DFT results

Calculations on dichromium pentafluoride (C2/c) with r²SCAN yield an exchange splitting of the conduction band minimum of 0.00 eV.
With r²SCAN+rVV10, we obtain for CuFeSiO4 (Fdd2) an exchange splitting of the conduction band minimum of 0.00 eV.
Calculations on YCrS3 (Pnma) with r²SCAN+rVV10 yield an exchange splitting of the conduction band minimum of 0.00 eV.
Calculations on molysite (FeCl3) (R-3) with r²SCAN+rVV10 yield an exchange splitting of the conduction band minimum of 0.00 eV.
Calculations on MnFe2Cl7 (P-1) with r²SCAN+rVV10 yield an exchange splitting of the conduction band minimum of 2.25 eV.
With r²SCAN+rVV10, we obtain for Mn2FeCl7 (P1) an exchange splitting of the conduction band minimum of 2.20 eV.
With r²SCAN, we obtain for NaCrSe2 (Fd-3m) an exchange splitting of the conduction band minimum of 0.66 eV.
Calculations on Li7Fe9O16 (P222) with r²SCAN+U yield an exchange splitting of the conduction band minimum of 0.04 eV.
Calculations on CuFeCr4Se8 (F-43m) with r²SCAN yield an exchange splitting of the conduction band minimum of 0.78 eV.
Calculations on FeCrBr6 (R3) with r²SCAN+rVV10 yield an exchange splitting of the conduction band minimum of 0.00 eV.
Calculations on KCrSe2 (R-3m) with r²SCAN yield an exchange splitting of the conduction band minimum of 0.73 eV.
With r²SCAN, we obtain for CoCr2Se4 (Fd-3m) an exchange splitting of the conduction band minimum of 0.60 eV.